Computed values

Compound & Space group & Case & Functional & Result & measured \\
\hline
cubic Cu$_{2}$MgDy & Fm$\bar{3}$m & - & DFT-PBE & modulus of rigidity 17 GPa; Young's modulus E 47 GPa & - \\
tetragonal Ni$_{2}$LaLi$_{2}$ & I4/mmm & - & r2SCAN+rVV10 & magnetic moment per atom 0.0 μB per atom & - \\
AlTaO4 & I41md & - & DFT-HSE06 & computed smallest direct gap 4.35 eV; crystallographic density D$_{x}$ 7.32 g/cm^3; E$_{hull}$ (compound itself excluded from the hull) 51 meV/atom & AlTaO4 (alumotantite, Pbcn): density = 7.47 g/cm³ \\
Fe2CoRh & Fm-3m & double counting: fixed, kelvin: 600 & PBEsol+DMFT at 600 K with a fixed double counting, paramagnetic & paramagnetic DMFT band gap 0.0 eV; largest long-lived local moment of the paramagnet along a single axis from dynamical mean-field theory 2.6 μ_B; largest DMFT instantaneous on-site magnetic moment (z component) 2.84 μ_B & - \\
Mn2TlSbTe & I4mm & - & DFT-r2SCAN & computed E$_{g}$ 0.7 eV & - \\
rhombohedral PaNSe & R$\bar{3}$m & - & r2SCAN+rVV10 & magnetic moment per atom 0.0 μB per atom & - \\
LaAuAs2 & Fmm2 & - & DFT-r2SCAN & formation energy -0.9 eV atom⁻¹ & - \\
Mn3CBi & Pm-3m & - & DFT-r2SCAN & mean atomic volume 15 Å^3/atom & - \\
monoclinic Pd$_{2}$Cu$_{5}$O$_{8}$ & C2/m & - & DFT-r2SCAN & magnetic moment per atom 0.1 μB per atom & - \\
orthorhombic CuLi$_{5}$SbAs & Pmma & - & r2SCAN with spin-orbit coupling & E$_{inv}$ (r2SCAN, negative for inverted bands) 1.30 eV & - \\
tetragonal SnRb$_{2}$Te$_{5}$ & I4/mcm & - & DFT-r2SCAN & formation energy -0.7 eV atom⁻¹ & - \\
Nb2I5Br3 & P1 & gap: HSE06, wavelength: 589, thickness: 500 & r2SCAN+D4 with independent particles and HSE06's gap, where absorption reaches 1 per μm & optical absorption edge taken at α = 1 μm⁻¹ 1.53 eV & - \\
monoclinic Ni$_{5}$O$_{6}$ & C2/m & - & r2SCAN+U & largest local moment 1.66 μ_B; magnetic energy difference ΔE = E$_{other}$ − E$_{FM}$ (lowest-energy other order) -46 meV per magnetic atom & - \\
Zn2PdO3 & P2/m & - & DFT-r2SCAN & mean atomic volume 12 Å^3/atom & - \\
CaLu2Ag2S5 & C2/m & - & a learned potential, harmonic, on a structure that the potential relaxed and DFT didn't & wavenumber of the lowest-lying q = 0 optical phonon computed with an ML potential (negative for an unstable mode) 33 1/cm; ML-potential frequency of the top Gamma-point phonon excluding the LO shift 343 1/cm; minimum phonon frequency over cell-doubling q-points with a machine-learned interatomic potential (negative values denote imaginary frequencies) 24 1/cm; frequency of the most unstable phonon mode with a machine-learned interatomic potential (negative, or 0 if all modes are stable) 0 1/cm; highest phonon frequency from a machine-learned interatomic potential 365 1/cm; first moment of the normalised phonon DOS from a machine-learned potential 166 1/cm & - \\
TiFeBe4 & P-3m1 & - & DFT-r2SCAN & incompressibility 132 GPa & - \\